First-principles data

We ran HSE06 on Cs3Cl2Br [P-3m1] and found that its ΔE_f is -2.05 eV atom⁻¹.

When Mg₅In₂Ga [#139] is calculated with r²SCAN+SOC (remark: doubtful: it includes the strain energy of another functional's geometry), the ΔE_f is -0.10 eV atom⁻¹.

We ran MACE-MPA-0 (machine-learned potential) on Cd3ZnTe4 [Cm] and found that its ΔE_f is -0.48 eV atom⁻¹.

We ran PET-OMat-S (machine-learned potential) on Ag₉Cu [#47] and found that its ΔE_f is 0.03 eV atom⁻¹.

When In3GaSe3S [Pmc21] is calculated with r²SCAN+D3(BJ), the ΔE_f is -0.68 eV atom⁻¹.

We ran PBEsol on Zr₂Ni₂Au [#127] and found that its ΔE_f is -0.60 eV atom⁻¹.

When Ni5AgIn9 [P31m] is calculated with PBEsol, the ΔE_f is -0.16 eV atom⁻¹.

When Ag₂MnCr₂S₆ [#12] is calculated with PET-OMat-S (machine-learned potential), the ΔE_f is -0.52 eV atom⁻¹.

We ran MACE-MPA-0 (machine-learned potential) on alpha-quartz SiO₂ and found that its ΔE_f is -2.97 eV atom⁻¹. Experimentally, it has a formation enthalpy of -910.9 kJ/mol (low quartz (α-quartz), 298 K).

When BaSrPdAg [#216] is calculated with HSE06 (remark: doubtful: it includes the strain energy of another functional's geometry), the ΔE_f is -0.40 eV atom⁻¹.

We ran PBEsol+D3(BJ) on Li₂CaMgBr₆ [#146] (remark: doubtful: it includes the strain energy of another functional's geometry) and found that its ΔE_f is -1.93 eV atom⁻¹.

When ordered Sr₃Al₀.₅In₀.₅O [#225] is calculated with AM05 (remark: doubtful: it includes the strain energy of another functional's geometry), the ΔE_f is -1.19 eV atom⁻¹.

We ran MS2 on Pb4SO7 [R3] (remark: doubtful: it includes the strain energy of another functional's geometry) and found that its ΔE_f is -0.71 eV atom⁻¹. Experiment gives Pb4SO7 (phase not stated) a formation enthalpy of -403 kcal/mol (298 K).

We ran MS0 on Sb3AsTe3 [Pm] (remark: doubtful: it includes the strain energy of another functional's geometry) and found that its ΔE_f is -0.03 eV atom⁻¹.

When BaSrCd4 [F-43m] is calculated with PET-OMAD-S (machine-learned potential), the ΔE_f is -0.31 eV atom⁻¹.

When YScGe₂ [#26] is calculated with SOGGA (remark: doubtful: it includes the strain energy of another functional's geometry), the ΔE_f is -0.93 eV atom⁻¹.